Calculated properties

GGA-PBEsol gives RuCo3Sr8 (Pm-3m, #221) an energy of formation of 0.57 eV per atom. GGA-PBEsol gives ordered Cd0.25Zn0.75Te0.5Se0.5 (Pmm2, #25) an energy of formation of -0.49 eV per atom. r²SCAN predicts that Ni2PtRu3W2 (Fmmm, #69) has an energy of formation of -0.05 eV per atom. PET-OMat-S (machine-learned potential) predicts that PdBa (R-3m, #166) has an energy of formation of -0.48 eV per atom.